| compound | symmetry | functional | bulk modulus B [GPa] |
|---|---|---|---|
| rhombohedral Co1 Cu2 Ni1 | R-3m | EAM (force field) | 142 |